Calculated properties

| Compound | Space group | System | Functional | Remark | Result |
|---|---|---|---|---|---|
| o-HfO2 | #29 | H–O defect pair (H_i–O_i), charge +1, at a 3-fold site of O, C1 symmetry, local vibrational mode: the 3rd highest of 4, a bend or wag of H across its bond to O | r2SCAN meta-GGA | the structure may be metastable in r2SCAN | isotope shift of the harmonic wavenumber (¹⁸O in place of ¹⁶O at an O 0.97 Å from the defect's H) -2.9 cm-1 |
| single gas-phase pair of neutral S and Cd atoms | - | lowest electronic state found, unrestricted calculation | scalar-relativistic r²SCAN | - | net number of unpaired spins (1.2 Å apart) 0.00; net number of unpaired spins (1.3 Å apart) 0.00; net number of unpaired spins (1.4 Å apart) 0.00; net number of unpaired spins (1.5 Å apart) 0.00; net number of unpaired spins (1.6 Å apart) 0.00; net number of unpaired spins (1.8 Å apart) 0.00 |
| Si | - | substitutional Rh (Rh_Si), net charge +1 e | HSE06 hybrid DFT | from a small supercell, whose images affect the defect strongly | distance from Rh to Si (the 4 nearest Si) 2.33 Å; stretching force constant between Rh and Si (the 4 nearest Si) 8.0 eV/Å² |
| amorphous Ga-Zn oxide (Ga:Zn = 1:1) | - | O atom (neighbours Ga at 1.77 Å (which has 3 O), Ga at 1.80 Å (4 O); 2.88 Å from the defect) at an O vacancy holding two H (charge 0; as two H on metals; the missing O was bonded to 2 Ga and 2 Zn; nearest metals Ga at 1.9 Å, Zn at 2.3 Å, Zn at 2.7 Å, Zn at 3.0 Å and Ga at 3.0 Å) | LAK ΔSCF on r²SCAN geometries | not checked against measurements; a learned potential made the glass | core-level O 1s binding-energy shift (relative to its element's mean in the defect-free film) -0.89 eV |
| Si_Al at the Al3Sc(111)//Ti(0001) CSL interface | - | 1 solute per 0.87 nm², 1:4 surface unit cell match, twist angle 0°, Ti strain -1.6% and -1.6% | RPBE | the same calculation in r2SCAN missed its lab check; an idealized interface, with no sites tried inside the Ti; a lower structure may exist; a lower, rearranged form isn't counted; the conductor would break within itself first | Rice-Wang change in the work of separation per solute atom (negative if embrittling) (solute on the Ti fracture surface) 0.86 eV |
| acetylacetone (enol) adsorbed on β-Si3N4(0001) with 6.0 F and 6.0 NH per nm² | - | not dissociated, surface concentration 0.67E14 cm-2 | HSE06-D3//r²SCAN+rVV10 | not checked against measurements | adsorption energy (negative if bound) -0.58 eV |
| splitting of the Si(OH)3-OB(OH)2 cluster (borosilicate glass model) at its Si-O linkage by F⁻ in aqueous medium | - | with 3 extra explicit water molecules and 1 M etchant, via an associative route | ωB97M-V/SMD//B3LYP-D4 | this method missed its lab check | gas-phase electronic part of the Gibbs energy barrier at 25 °C -108.6 kJ/mol; continuum solvation part of the Gibbs energy barrier at 25 °C 72.2 kJ/mol; zero-point part of the Gibbs energy barrier at 25 °C 18.0 kJ/mol; thermal enthalpy part of the Gibbs energy barrier at 25 °C -6.8 kJ/mol; entropic (-TΔS) part of the Gibbs energy barrier at 25 °C 70.6 kJ/mol |
| bare Cu(111) surface | - | reaction Ru(EtCp)(NC4H4) → Ru(NC4H4)* + EtCp* (Ru(EtCp)(NC4H4) = (ethylcyclopentadienyl)(pyrrolyl)ruthenium), lateral cell area 0.88 nm², under 10 Pa of gas | transition-state theory on r²SCAN+rVV10 | this method missed its lab check on sticking probabilities; a lower, reacted state exists; crowded by its periodic images; the saddle may be that of another motion; with estimated vibrations | log10 of the prefactor of the reaction from the adsorbed state in s⁻¹ (250 °C) 13.5; log10 of the rate constant of the reaction from the adsorbed state in s⁻¹ (250 °C) -9.6 |
| clean CoSi2(111) surface with Si–Co–Si trilayer termination | - | surface Co atom (bonded to 7 Si, and to Cl of the adsorbate; 0.5 Å below the adsorbate-free surface's top heavy atom) beside reacted SiMeCl3 (split into CH3Cl2Si (on Co and Si) and Cl (on Co and Si)), θ = 0.91 nm⁻² | RPBE ΔSCF on r²SCAN+rVV10 geometries | its lab check passed, but had no case like this; other products may be lower | core-level Co 2p3/2 binding-energy shift (relative to the substrate's own line) -0.26 eV |
| amorphous InGaZnO4 of low density (5.24 g/cm³) | - | O atom (bonded to 2 In and 1 Zn; 2.79 Å from the defect) at an O vacancy holding one H (charge -1; as H on metal; the missing O was bonded to 1 In, 2 Ga and 1 Zn; nearest metals Zn at 1.6 Å, In at 2.0 Å, Ga at 2.3 Å, In at 3.2 Å and Ga at 3.4 Å) | HSE06 on r²SCAN geometries | such values missed their lab check; a learned potential made the glass; it may ionize in a larger cell; metals trap two of the electrons, and in HSE06 such forms are almost never as stable as charge +1 | quadrupole coupling C_Q of ¹⁷O 4.65 MHz |
| F on O's site in amorphous In-Ga-Zn oxide (In:Ga:Zn = 2:1:1) | - | at an O site originally bonded to Zn at 1.91 Å, Zn at 1.95 Å, In at 2.18 Å, In at 2.28 Å, Fermi level at the conduction band minimum, against ½F2 and ½O2 | HSE06 hybrid DFT | a learned potential made the glass; not checked against measurements; one site in one model | formation energy (charge +1) -0.93 eV |
| wurtzite-structure AlN containing 8.33 at.% strontium and 8.33 at.% tin relative to total cations | - | no applied stress, one SQS realization with cell contents Al40Sr4Sn4N48, uniformly poled (one domain) | DFT-LDA | not checked against measurements | piezoelectric constant e33 1.46 C/m²; piezoelectric constant e31 -0.59 C/m²; piezoelectric constant e15 -0.45 C/m²; piezoelectric constant e31,f of a clamped film -1.12 C/m² |